DFT results

Crystal	Symmetry	Case	Theory	Remark	Energy of substitution [eV]
CSc5	R-3m	B-for-C substitution, substitution level 1/4	TM	doubtful: it includes the strain energy of another functional's geometry	1.66
PdSe3Sn	-	P-for-Se substitution (next to 3 Pd) in a sheet, substitution level 1/12	PET-OMat-S (machine-learned potential)	-	0.45
L12 Rh3Ta	-	Li-for-Rh substitution, substitution level 1/24	PET-OMAD-S (machine-learned potential)	-	1.13
Au4Y	C2/m	Cd-for-Au substitution, substitution level 1/24	MACE-MPA-0 (machine-learned potential)	-	0.21
Li7O6Ta	R3	S-for-O substitution (6-fold site), substitution level 1/24	r2SCAN	-	3.31
Fe6Mn3Ni2Pd	P4mm	Ge-for-Ni substitution (next to 8 Fe and 4 Mn), substitution level 1/8	BEEF-vdW	doubtful: it includes the strain energy of another functional's geometry	-0.69
HfSi6TaV	P2	Nb-for-Ta substitution, substitution level 1/4	r2SCAN	-	-0.20
Rb2Zn3S4	Ibam	Te substituting for S, 1 in 16	MACE-MPA-0 (machine-learned potential)	-	0.84
C6Ta4TiW	P3m1	Hf-for-Ta substitution (site 2 of 4), substitution level 1/16	PET-OMAD-S (machine-learned potential)	-	-0.81
AuIn3SbSn	Pmm2	Zn-for-Sn substitution, substitution level 1/4	HSE06	-	-0.33
P2SSc6Te3	P-1	As-for-P substitution, substitution level 1/6	PBEsol	-	0.41
Cu3TiZn4	P4/mmm	Au-for-Cu substitution (site 2 of 3), substitution level 1/12	r2SCAN	-	-0.43